DFT results

Crystal, Space group, System, Functional, Result
LiMgPdSb, F-43m, -, PBE, crystal density 5.93 g cm⁻³; energy of cohesion 2.85 eV atom⁻¹; electronic DOS g(EF) 0.32 per eV per atom
FeNiP, Pnma, -, r2SCAN, volume 10.9 Å3/atom
Gd6Hg2N, P4/mmm, -, r2SCAN, bulk modulus 61 GPa
KSO3F·H2O, Cc, -, r2SCAN+rVV10, crystal density 2.23 g cm⁻³; energy of cohesion 4.00 eV atom⁻¹
CaAgAs, Pnma, -, PBE, crystal density 5.64 g cm⁻³; energy above the convex hull of competing phases 15 meV/atom; energy of cohesion 3.25 eV atom⁻¹; electronic DOS g(EF) 0.006 per eV per atom
SrIn2, P63/mmc, -, r2SCAN, modulus of rigidity (G) 32 GPa; tensile modulus 75 GPa
FeRhAs, Pnma, -, PBE, volume 14.2 Å3/atom
CsTiO2, I-4, transition: Curie, "r2SCAN+U fit to orders, Monte Carlo", TC from Jij fitted to energies of spin configurations 86 K